First-principles data

When a Ga atom (neighbours O at 1.81, 1.84, 1.85 and 1.87 Å; nearest metal Ga at 3.02 Å; 3.94 Å from the defect) at an O vacancy (charge +2; the missing O was bonded to 3 Ga; nearest metals Ga at 2.4 Å, Ga at 2.5 Å, Ga at 2.7 Å, Ga at 3.1 Å and Ga at 3.7 Å) in glassy Ga$_{2}$O$_{3}$ is calculated with LAK ΔSCF on r2SCAN geometries (remark: not checked against measurements; a learned potential made the glass; includes a lasting rearrangement of the glass; without the cell's charged background, about 0.2 eV higher per unit of positive charge), the core-electron binding energy shift ΔCEBE of Ga 2p from the Ga mean in the defect-free film is -0.38 eV.
When Zn on Hf's site near the interface of amorphous HfO2 on amorphous InGaZn4O7 (1.0 Å into the amorphous HfO2 from interface 2, at a site bonded to 7 O) is calculated with r2SCAN meta-GGA (remark: one site in one model; involves a charge at which the stack's own anions bond to each other; not converged with the cell's size; the same calculation in HSE06 missed its lab check), the effective correlation energy U_eff at charge state -1 is -0.41 eV.
We ran HSE06 on r2SCAN geometries on an O atom (bonded to 1 In, 1 Ga and 2 Zn at 1.95 to 2.26 Å) in amorphous In-Ga-Zn oxide (In:Ga:Zn = 2:1:3) (defect-free, quenched sample 5) (remark: such values missed their lab check; a learned potential made the glass) and found that its electric quadrupole coupling constant C_Q of the O-17 nucleus is 2.49 MHz.
When La-substituted wurtzite Zn$_{0.67}$Mg$_{0.33}$O (cation-site fraction 4.17%) with compensating cation vacancies (cation-site fraction 2.08%) (fully relaxed, single Zn$_{29}$Mg$_{16}$La$_{2}$O$_{48}$ SQS) is calculated with r2SCAN+rVV10 (remark: not checked against measurements), the static dielectric tensor component ε$_{11}$ = ε$_{22}$ at constant strain (3 ∥ c) is 7.90 and the ε$_{zz}$ (static, z ∥ c) at constant strain is 9.94.
We ran LAK on r2SCAN geometries on a Ga atom (neighbours O at 1.85, 1.88, 1.90 and 1.94 Å; nearest metal Ga at 2.87 Å; 3.09 Å from the defect) at interstitial H (charge +1; as a hydroxyl; nearest metals Ga at 2.4 Å, Zn at 2.5 Å, Ga at 3.0 Å, Ga at 3.1 Å and Ga at 3.2 Å) in amorphous Ga-Zn oxide (Ga:Zn = 5:1) (remark: such values missed their lab check; a learned potential made the glass) and found that its ⁷¹Ga quadrupolar coupling constant C_Q is 33.1 MHz and its EFG asymmetry parameter η is 0.13.
When Mg on W's site in amorphous WSi2 (mean over sites) is calculated with RPBE on r2SCAN geometries (remark: not checked against measurements; a learned potential made the glass; other atoms move most in some hops; sites were chosen for an easy hop of the host's atom), the migration barrier into a neighboring W vacancy is 0.73 eV.
When F$_{2}$ adsorbed on amine-functionalized monoclinic HfO$_{2}$(001) with bridging NH$_{2}$ and bridging OH at 3.8 and 3.8 per nm², respectively (coverage 0.95 per nm², reacted: split into F (on N) and F (on Hf), 1 F-F bond opened) is calculated with rev-vdW-DF2//r2SCAN+rVV10 (remark: not checked against measurements; the surface is metastable, as it has a lower form; other products may be lower), the E$_{ads}$ for reactive adsorption from the gas phase (negative if exothermic) is -4.39 eV.
We ran r2SCAN meta-GGA on monoclinic (P21/c) HfO2 with Be on 3.12% of the cation sites and compensating vacancies on 1.56% of the O sites (clamped to the polar phase's (111) plane at -2% biaxial strain, in its own lowest orientation, one quasi-random Hf31BeO63 cell) (remark: not checked against measurements; the monoclinic phase is strongly distorted) and found that its average clamped static dielectric constant is 20.8, its clamped out-of-plane static permittivity, long axis ≈55° and twofold axis ≈55° from the film normal, normal within its acute angle is 20.8, its ε$_{∞}$ (mean) is 4.49, its smallest principal component of the clamped static dielectric tensor is 15.3, its middle eigenvalue of the static dielectric tensor at fixed strain is 20.3 and its highest principal static k value at fixed strain is 26.6.
We ran r2SCAN+rVV10 on the reaction S-S + CH3OH → S-OCH3 + H-S of one molecule with one S-S bond in GeS$_{2}$ with an amorphous structure (at one 2.05 Å bond picked as typical, with the attacked S bonded to 1 S and 1 Ge, and the leaving S to 1 S and 1 Ge at an angle of 93° to the bond, at the transition state) (remark: a learned potential made the glass; the highest of 2 saddles) and found that its imaginary-mode wavenumber with the rest of the host held rigid is 187 cm⁻¹, its interatomic distance between the attacked and leaving sulfur atoms is 2.64 Å, its r(S_attacked–O_molecule) is 1.68 Å, its separation of the migrating hydrogen from the molecule-derived oxygen is 2.45 Å and its distance d(S–H) between the leaving and transferred atoms is 1.35 Å.
We ran HISS on substitutional nitrogen (N_O) near the interface in an amorphous HfO$_{2}$-on-In$_{3}$GaZn$_{2}$O$_{8}$ stack, both layers amorphous (mixed Hf/In/Zn coordination (2/1/1), 0.5 Å inside a-HfO$_{2}$ from interface 1) (remark: one site in one model; includes a wider rearrangement of the stack; the same calculation in HSE06 missed its lab check) and found that its effective correlation energy U_eff at charge state 0 is -0.94 eV.
When a Ga atom (neighbours O at 1.90, 1.91, 1.92, 1.93 and 1.96 Å; nearest metal Ga at 2.89 Å) in amorphous In-Ga-O with In:Ga = 1:5 (pristine, quenched model 8) is calculated with r2SCAN meta-GGA (remark: not checked against measurements; a learned potential made the glass), the Ga 1s BE shift (initial state only) vs. mean Ga BE of the defect-free film is -0.24 eV.
We ran HSE06 hybrid DFT on the La–B complex (LaHf–BSi) in hafnium silicate (#141) (global-minimum configuration found for each charge state) (remark: not checked against measurements) and found that its lowest eigenvalue of the elastic dipole tensor in charge state 0 (positive for lattice expansion) is 15.3 eV, its median of the three elastic dipole tensor eigenvalues for the defect with charge 0 (positive when the crystal tends to expand) is 16.2 eV and its maximum eigenvalue of the elastic dipole tensor P$_{ij}$ for q = 0 (positive = expansive) is 24.5 eV.
When a cluster of 5 Ag atoms on the clean rutile TiO$_{2}$(110) surface (most stable structure located, not reacted with the substrate) is calculated with rev-vdW-DF2 (remark: the same calculation in r2SCAN+rVV10 missed its lab check; depends on the slab's thickness), the cluster binding energy per atom vs. separated adatoms on the surface (positive = bound) is 1.03 eV, the energy to remove one atom from the cluster as an isolated adatom is 1.72 eV, the per-atom energy with the bulk metal as zero is 0.92 eV, the binding energy per atom relative to free atoms (positive = bound) is 1.85 eV and the dissociation energy into adsorbed 3-atom and 2-atom clusters is 0.93 eV.
When Al–Sb bond cleavage in Al(OH)$_{2}$(H$_{2}$O)-SbH$_{2}$ (a cluster model of AlSb) by HCl in aqueous solution (3 additional explicit water molecules, 1 M preassociated etchant, incoming ligand binds to the metal first) is calculated with ωB97M-V/SMD//B3LYP-D4 (remark: this method missed its lab check; the change with temperature is unreliable; the metal has fewer neighbors than in many solids, so may react far more easily than its film; the metal may hold too few waters; ωB97M-V's barriers on metals are below measured ones), the maximum Gibbs energy rise from the reactants or any minimum to a later transition state at 80 °C is 34.7 kJ/mol and the decadic logarithm of the Eyring–Polanyi rate per bond in s⁻¹ at 80 °C with the pre-formed etchant complex at 1 mol dm⁻³ is 7.7.
We ran ωB97M-V//r2SCAN+rVV10 on the ligand transfer F* + Sn(CH3)4 → CH3* + SnF(CH3)3, which hands CH3 to a top Si atom (originally bonded to 3 O and 1 F) on low-cristobalite SiO$_{2}$(101) with 4.9 F per nm² (1.63 nm² supercell) (remark: not checked against measurements) and found that its binding energy of the reactant on the surface before reaction (negative if bound) is -0.43 eV, its net reaction energy including product desorption, relative to the separated reactants is 0.26 eV, its energy change from the separated reactants to the products as adsorbed, desorption not included is -0.32 eV and its desorption energy (E$_{des}$) of the gas-phase product is 0.58 eV.
We ran PBEsol on rescaled r2SCAN geometries on a freestanding 1.43 nm (110) film of AlSc (#221) (6-layer slab at 300 K, current in the [001] direction) (remark: not checked against measurements) and found that its ballistic Landauer conductance per width is 6.83 G₀/nm, its ballistic conductance normalised to cross-sectional area is 0.373 ×10¹⁵ S/m², its conductance per unit cross section relative to bulk in the ballistic limit is 1.00 and its CRTA conductivity divided by the bulk value at identical τ is 0.917.
We ran HSE06 on r2SCAN geometries on a Ga atom (bonded to 4 O at 1.85 to 1.91 Å) (the higher in coupling of 2 such) in amorphous 1:2:1 indium-gallium-zinc oxide (pristine, quenched model 5) (remark: such values missed their lab check; a learned potential made the glass) and found that its ⁷¹Ga quadrupolar coupling constant C_Q is 22.5 MHz.
We ran BEEF-vdW on rev-vdW-DF2 geometries on an ordered monolayer of the phosphonic acid C8H19O3P (R-PO(OH)2 → RPO3H* + ½ H2, R = octyl) on bare Nb(110) surface (molecular coverage 5.21 nm⁻², 2 per periodic cell) (remark: not checked against measurements) and found that its energy of reaction per attached molecule starting from the unfunctionalised substrate and the gas (negative if downhill) is -2.88 eV and its bare-substrate work function is 4.68 eV.
When the Be–Be complex (BeAl–BeAl) in wurtzite aluminum nitride (charge -1, spin 1/2, about Cs symmetry, nucleus: N with 1 Be at 1.77 Å and 2 Al at 1.88 Å, with the most spin) is calculated with PBEsol on HSE06 geometries, the ¹⁴N Fermi contact hyperfine constant is 15.8 MHz, the axial part b of the ¹⁴N hyperfine interaction (A∥ = a$_{iso}$ + 2b) is 29.6 MHz, the quadrupolar coupling constant C$_{Q}$ for nitrogen-14 is 4.93 MHz and the atomic spin population (Voronoi partitioning) is 0.649 electrons.
We ran DD-r2SCAN on the vacancy–Hf complex (VO–HfAl) in θ-alumina (#12) (global-minimum configuration found for each charge state) (remark: not checked against measurements) and found that its lowest of the three principal elastic dipole components, charge -1, Fermi level pinned to the VBM (positive = lattice dilation) is 5.9 eV, its median eigenvalue of P$_{ij}$ for q = -1 and E$_{F}$ = E$_{v}$ (positive = lattice expansion) is 6.8 eV and its largest elastic dipole eigenvalue at charge -1, Fermi energy at the valence-band maximum (positive if the lattice expands) is 22.2 eV.
When HF$_{2}$⁻-induced Si–Si cleavage of SiH(SiH$_{3}$)$_{2}$-SiH$_{3}$ in water (cluster model for Si) (2 additional explicit water molecules, 1 M etchant, associative mechanism) is calculated with r2SCAN-D4/SMD//B3LYP-D4 (remark: this method missed its lab check), the maximum Gibbs energy rise from the reactants or any minimum to a later transition state at 25 °C is 109.8 kJ/mol and the common logarithm of the transition-state theory (TST) rate per bond per second in 1 molar etchant at 25 °C is -6.4.
We ran RPBE on the fcc Ag Σ9 (221)/[1-10] symmetric tilt GB with Ga substituted for Ag (one Ga per 0.51 nm² of grain boundary, 0 K tensile test along the boundary normal without Poisson contraction, 80-site bicrystal, smallest width 5.8 Å, boundary separation 14 Å, strain referenced to the pristine bicrystal length, tensile positive) (remark: not fully relaxed) and found that its stress along the loading direction at 18% strain is 3.5 GPa.
When interstitial Co in cubic Y2O3 (Ia-3) (with the pure elements as reservoirs) is calculated with HSE06 hybrid DFT (remark: a lower state may be missing; a hybrid suits this metal reservoir poorly; not checked against measurements), the formation energy in the 0 charge state with the Fermi level at the valence band maximum is 3.67 eV, the formation energy in the -1 charge state with the Fermi level at the valence band maximum is 8.75 eV and the formation energy in the -2 charge state with the Fermi level at the valence band maximum is 14.26 eV.
We ran r2SCAN molecular dynamics on the recoil ejection of MgF from the surface of initially bare MgO(100), then modified (O replaced by 2 F: 5.7 per nm²) (kick along the outward normal to the group MgF as a whole with ligands that it shared with its neighbours, which has 1 Mg-O, 3 Mg-F and 2 F-Mg bonds to the surface and whose Mg lies 0.16 Å below the highest atom, 1.41 nm² cell at 0 K) (remark: not checked against measurements; the threshold for a recoil of one of its atoms alone could be quite different) and found that its threshold energy for recoil ejection is 16.4 eV and its ratio of threshold recoil energy to frozen-atom removal energy is 1.63.
We ran HSE06-D3(BJ)//r2SCAN+rVV10 on the etch reaction ScF3(s) + 3 CF3COOH(g) → Sc(CF3COO)3(g) + 3 HF(g) of bulk ScF3 (Pm-3m) (remark: only r2SCAN+rVV10 has a lab check's verdict) and found that its overall reaction energy per atom removed is 3.32 eV.
When the cleavage of the SiF$_{2}$-Si backbond by NH$_{2}$O⁻ in water on an edge of the H-capped Si10 cage model of Si(100) (3 additional explicit water molecules, 1 M etchant, associative mechanism) is calculated with PBE0-D3(BJ)/SMD//B3LYP-D4 (remark: this method missed its lab check), the maximum Gibbs energy rise from the reactants or any minimum to a later transition state at 25 °C is 34.4 kJ/mol and the common logarithm of the transition-state theory (TST) rate per bond per second in 1 molar etchant at 25 °C is 6.8.
When a vacancy of N in h-BN (P63/mmc) (net spin 0 μB at charge +1 and 1 μB at charge 0) is calculated with HSE06 hybrid DFT, the ΔQ (+1/0) is 1.72 amu^½ Å and the largest atom displacement on changing charge state, +1/0 is 0.26 Å.
We ran rev-vdW-DF2 + harmonic transition-state theory on outward migration of O at the γ-TiAl(110) surface with Al termination (indices of the four-atom cell, the most weakly bound atom of an adsorbed layer of 10.2 O atoms/nm² (7 per cell), with the others left on the surface, from its most stable site 2.15 to 5 Å deep to that up to 2.15 Å deep) (remark: not checked against measurements) and found that its rate constant at 200 °C expressed as log₁₀(k/s⁻¹) is 2.8, its rate constant at 300 °C expressed as log₁₀(k/s⁻¹) is 4.6 and its rate constant at 400 °C expressed as log₁₀(k/s⁻¹) is 5.9.
We ran rev-vdW-DF2 on solid Ca(C11H21N2)2 (C11H21N2 has SMILES CC(=CC(C)=NC(C)C)[N-]C(C)C) (C2/c phase, molecular solid, 6 formula units in each primitive cell) and found that its mean Ca-N bond length is 2.362 Å, its shortest nonbonded H...H distance between molecules is 2.15 Å, its shortest C···H contact between neighbouring molecules is 2.72 Å and its shortest nonbonded C...C distance between molecules is 3.52 Å.
When an O atom (bonded to 1 Si at 1.60 Å and 1 Hf at 2.04 Å with an angle of 124°; 2.7 Å from the defect's centre; 0.5 Å into the amorphous SiO2 from the SiO2/HfO2 interface nearest the channel's upper face) at interstitial O (charge -2; 3.1 Å into the amorphous SiO2 from the SiO2/HfO2 interface nearest the channel's upper face) in a stack of HfO$_{2}$ on SiO$_{2}$/Si(001) is calculated with PBEsol ΔSCF on HSE06 geometries (remark: atoms' shifts narrowly missed their lab check; one small model of the interface; includes a wider rearrangement of the stack; atoms move off their sites), the ΔE$_{B}$(O 1s) relative to the same atom in the defect-free system is -1.89 eV, the O 1s binding-energy shift excluding final-state screening, vs. the same atom with no defect is -1.20 eV and the final-state contribution to the O 1s core-level shift relative to the same atom without the defect is -0.69 eV.
We ran transition-state theory on r2SCAN+rVV10 on the reaction Te-O + NH3 → Te-NH2 + H-O of one molecule with one Te-O bond in TeO$_{2}$ with an amorphous structure (for one 2.12 Å Te–O bond selected for low product energy, attacked Te coordinated by 4 O, leaving O by 2 Te, Te–O–Te angle 141°) (remark: not checked against measurements; a learned potential made the glass; other bonds change too; the highest of 2 saddles; rough, as the saddle's unstable mode wasn't resolved; no tunnelling or back reaction) and found that its decadic logarithm of the kinetic prefactor in s⁻¹ with the zero-point vibrational term at 25 °C is 12.7, its log10 of the reaction rate constant k in s⁻¹ at 400 °C, starting from the molecular precursor state beside the bond is 12.3, its log10(r/s⁻¹) for the per-bond rate r at 400 °C and an equilibrium gas pressure of 1 bar is -5.8, its decadic logarithm of the kinetic prefactor in s⁻¹ with the zero-point vibrational term at 400 °C is 12.7, its log10 of the reaction rate constant k in s⁻¹ at 900 °C, starting from the molecular precursor state beside the bond is 12.5 and its log10(r/s⁻¹) for the per-bond rate r at 900 °C and an equilibrium gas pressure of 1 bar is -1.3.
We ran LDA on r2SCAN+rVV10 geometries on an isolated ZnO(0001) slab of 6 cation planes built from the P6_3mc wurtzite phase ((2×2) cell, Cl⁻(ads) on the + face, H⁺(ads) on the − face, 3 of each per 36 Å²) (remark: not checked against measurements; unsure, as the film's gap is nearly or fully closed in r2SCAN+rVV10; includes the effect of the field from its faces' net charge) and found that its surface excess energy per unit area relative to the parent crystal and gaseous HCl at 0 K, averaged over both sides is 0.320 J/m^2 and its formation energy from bulk wurtzite (P63mc) and free HCl molecules at 0 K is 60.1 meV per cation.